Simulation summary

formula & system & functional & remark & standard Gibbs energy difference (products − reactants) at 25 °C [kJ mol⁻¹] \\
\hline
aqueous conversion of [Fe(NH2OH)2(H2O)4]²⁺ (octahedral, quintet, ligand bound by 1 O on N and 1 amine N, protonated at O on N and amine N) to [Fe(NH2OH)2(H2O)3]²⁺ (trigonal bipyramidal, quintet, ligand bound by 2 O on N, protonated at amine N ×2) & balanced by liquid water; ligand, in any protonation state: hydroxylamine & r²SCAN-D4/SMD//B3LYP-D4 with no outer waters & not checked against measurements & 17.1 \\
aqueous conversion of [Pb(C2H5O7P2)(H2O)3]⁻ (roughly square pyramidal, singlet, ligand bound by 2 phosphoryl O, protonated at alcohol O and phosphoryl O) to [Pb(C2H5O7P2)]⁻ (trigonal pyramidal, singlet, ligand bound by 3 phosphoryl O, protonated at alcohol O and phosphoryl O) & balanced by liquid water; ligand, in any protonation state: 1-hydroxyethane-1,1-diphosphonate & LC-ωPBE-D3(BJ)/SMD//B3LYP-D4 with no outer waters & not checked against measurements & -32.4 \\
the aqueous conversion of [ReO3(C4H5O6)(H2O)] (octahedral, singlet, ligand bound by 1 alcohol O and 1 carboxyl O, protonated at alcohol O and carboxyl O ×2) to [ReO3(C4H5O6)] (octahedral, singlet, ligand bound by 1 alcohol O, 1 alcohol OH and 1 carboxyl O, protonated at carboxyl O ×2 and coordinated alcohol O) & balanced by liquid water; ligand, in any protonation state: L-tartrate & ωB97M-V/SMD//B3LYP-D4 with 12 explicit outer waters and a learned potential's vibrations & not checked against measurements; unsure by about 10 kJ/mol & 11.0 \\
aqueous conversion of [TaO(C2H4NO2)(OH)4]²⁻ (distorted octahedral, singlet, ligand bound by 1 amine N) to [TaO2(C2H4NO2)(OH)2]²⁻ (octahedral, singlet, ligand bound by 1 amine N and 1 carboxyl O) & balanced by liquid water; ligand, in any protonation state: glycinate & r²SCAN-D4/SMD//B3LYP-D4 with no outer waters & not checked against measurements & 6.2 \\
aqueous conversion of [Co(H3SiO4)(OH)(H2O)4]⁺ (octahedral, singlet, ligand bound by 1 O, protonated at O ×3) to [Co(H3SiO4)(OH)(H2O)4]⁺ (octahedral, quintet, ligand bound by 1 O, protonated at O ×3) & ligand, in any protonation state: silicate & ωB97M-V/SMD//B3LYP-D4 with no outer waters & not checked against measurements & 6.8 \\
aqueous conversion of [TiCl5(H2O)]²⁻ (octahedral, doublet) to [TiCl5]²⁻ (trigonal bipyramidal, doublet) & equation balanced using liquid H2O & LC-ωPBE-D3(BJ)/SMD//B3LYP-D4 with no outer waters & not checked against measurements & 11.0 \\
aqueous conversion of [Hf(C7H4O3)(H2O)6]²⁺ (square antiprismatic, singlet, ligand bound by 1 carboxyl O and 1 phenolic O) to [Hf(C7H5O3)(OH)(H2O)4]²⁺ (pentagonal bipyramidal, singlet, ligand bound by 1 carboxyl O and 1 phenolic O, protonated at carboxyl O) & balanced by liquid water; ligand, in any protonation state: salicylate & r²SCAN-D4/SMD//B3LYP-D4 with no outer waters & not checked against measurements & -9.9 \\
aqueous conversion of [Ce(C4H4O4)(H2O)8]⁺ (capped square antiprismatic, doublet, ligand bound by 1 carboxyl O) to [Ce(C4H4O4)(H2O)6]⁺ (dodecahedral, doublet, ligand bound by 2 carboxyl O) & balanced by liquid water; ligand, in any protonation state: succinate & PBE0-D3(BJ)/SMD//B3LYP-D4 with no outer waters & not checked against measurements & -3.8 \\